DFT results

Formula; Case; Method; Remark; Result
Si(CH3)2(OC(CH3)(CHC(CH3)(O))) adsorbed on Co(0001); -; rev-vdW-DF2; this method missed its lab check; E_f (vs. CH4(g), H2O(g), SiH4(g), H2(g)) 3.37 eV
OH adsorbed on Ir(111) precovered with 1.9 (EtCp) per nm²; 1.61 nm² cell; RPBE//rev-vdW-DF2; the same calculation in rev-vdW-DF2 missed its lab check on clean surfaces; formation energy (reference species: H2O(g), H2(g)) 0.77 eV
near-interface oxygen vacancy in a-HfO2/a-In3GaZn2O8; d = 5.5 Å from interface 2 into a-In3GaZn2O8, first shell 1 Ga / 1 In / 1 Zn, EF = EV (a-In3GaZn2O8), μ ref. O2 molecule; DFT (r2SCAN); "one site in one model; not checked against measurements"; "formation energy of the +1 charge state 2.18 eV; formation energy of the 0 charge state 3.60 eV"
nitrogen incorporated in place of oxygen in an amorphous oxide of In, Ga and Zn in the atomic ratio 3:1:2; relative to half a molecule each of N2 and O2, electron chemical potential at the CBM, O site originally bonded to In at 2.03, 2.05 and 2.08 Å; HSE06 (relaxed in HSE06); "a learned potential made the glass; not checked against measurements, and a related check on crystals missed; one site in one model"; "energy required to form the defect in charge state +1 6.35 eV; energy required to form the defect in charge state 0 4.68 eV; energy required to form the defect in charge state -1 4.48 eV"